DFT results

[ωB97X-D3(BJ)] gaseous PdBr2⁻, doublet, anion of: palladium dibromide: central atom–ligand distance d(Pd–Br) = 2.460 Å, θ_Br-Pd-Br = 179 °